(001)-oriented monoclinic HfO₂ after surface hydroxylation (7.6 × 10¹⁴ OH/cm² in bridging sites), B atom (bonded to 3 F, and to O of the surface) of intact adsorbed BF3, surface concentration Γ = 0.95 nm⁻² by r²SCAN+rVV10 → shortest B–F bond 1.38 angstrom, largest bonded B–F distance 1.50 angstrom, length of the B-O bond to the substrate 1.46 angstrom, z coordinate relative to the highest non-hydrogen atom of the slab without adsorbate 1.2 angstrom